Simulation summary

* tetragonal LaSi2Zn2 in P4/mmm: PET-OMAD-S (machine-learned potential) shear modulus (Hill average) 38.02 GPa, Young's modulus (Hill average) 98.93 GPa, elastic constant C11 131.2 GPa, elastic constant C12 63.63 GPa, elastic constant C13 52.47 GPa, elastic constant C33 146.8 GPa
* BeP2 in P21/c, at 5 GPa: mBJ hole mass (harmonic mean over directions) 0.488 m_e
* SrMnSi in P4/nmm: GGA-PBEsol net moment 0.7 μB/atom
* orthorhombic CP4Si2 in Aea2: optB88-vdW volume 21 Å³/atom
* LiMnIrO6 in P-31c: v2-sregTM (remark: doubtful: the average over energy may be far from the value at the Fermi level itself, and can even change the other way) density of states within about 0.4 eV of the Fermi level 0.439 states/eV per atom
* trigonal CoH6K2Mg in P-3m1, at a pressure of 10 GPa: r2SCAN meta-GGA change in volume -23.49 %
* cubic LiMgPbPt in F-43m: AM05 calculated band gap 0.0 eV
* PbFCl-type FLaS: GGA-PBEsol median energy of the optical transitions 6.295 eV